Simulation summary

At the LDA level, an antiparallel two-layer stack with the lower GaSe layer on AbbA sites and the upper ZrS2 layer on CbA sites (stacking written from the bottom layer up, anion sites capitalized, lattice mismatch fully accommodated by strain) (remark: not checked against measurements) shows a valence band maximum with respect to the top-surface vacuum level of -6.006 eV and a conduction-band minimum (CBM) measured from the upper-surface vacuum level of -5.519 eV.
According to HSE06, V_N defect in the interface region of Si3N4 on Si(001) (layer: amorphous Si3N4, distance from interface 1: 0.3 Å, bonded atoms: 3 Si) (remark: one site in one model; the carrier is trapped on other atoms nearby; the defect moves or rebonds away from this site; not converged with the cell's size; this method missed its lab check) has a thermodynamic charge-state transition energy (0/-1) from the top of the silicon valence band of 0.46 eV, a (0/-1) charge transition level below the CBM of Si of 0.67 eV, a thermodynamic transition level ε(0/-1) relative to the valence band maximum of amorphous Si3N4 of 1.96 eV and a (0/-1) charge transition level below the CBM of amorphous Si3N4 of 2.49 eV.
According to rev-vdW-DF2, the band of the wag of SiH2 bonded to C and Ge (mixed with the rock of CH3 bonded to Si; one mode per cell) at the reacting site after the step SiH3CH3(g) → SiH2CH3* + H* (at the two atoms of one dimer (bare Si and bare Ge)) on clean 2×1-reconstructed Si(001) surface (supercell cross-section 2.4 nm²) (remark: not checked against measurements; the product may have lower forms) has an IR intensity per cell with the field normal to the surface of 8.0 km/mol.
According to RPBE//rev-vdW-DF2, the Mo(110) surface reaction step Al(CH3)3F(s) + MoF4(s) → Al(CH3)2F(s) + Mo(CH3)F4(s), with (s) denoting an adsorbed surface species (remark: this method puts whole depositions too far uphill; a pose with a barely broken bond is lower) has a surface reaction energy ΔE, each adsorbate in its own cell of -0.34 eV.
According to scalar-relativistic CCSD(T), an isolated neutral Ar–In atom pair (lowest-energy state found, zero impact parameter, as a function of c.m. collision energy) (remark: not checked against measurements) has a minimum interatomic separation R_min in a collision at 1000 eV of 0.589 Å and a minimum interatomic separation R_min in a collision at 3000 eV of 0.3974 Å.
According to ωB97M-V//ωB97X-D3(BJ), the gas-phase dissociative ionization e⁻ + CH → C + H⁺ + 2 e⁻ (remark: not checked against measurements) has a thermochemical onset at 0 K of 16.91 eV.
According to RPBE on r2SCAN+rVV10 geometries, one titanium atom on an unsupported 1H-MoTe2 monolayer with a pair of tellurium vacancies stacked directly above one another in the two faces (remark: not checked against measurements; assumes that the spin changes freely; leaving the opening costs more) has an E_b for penetration through the sheet, from the landing site of 1.04 eV.
According to LAK on r2SCAN geometries, a Ga atom (bonded to 4 O; 3.24 Å from the defect) at an O vacancy holding two H (charge 0; as two H on metals; the missing O was bonded to 2 In and 1 Ga; nearest metals Ga at 1.8 Å, In at 2.3 Å, In at 2.4 Å, Ga at 3.2 Å and Ga at 3.4 Å) in amorphous InGaZnO4 with a low mass density of 5.24 g cm⁻³ (remark: such values missed their lab check; a learned potential made the glass) has a ⁷¹Ga quadrupolar coupling constant C_Q of -15.9 MHz.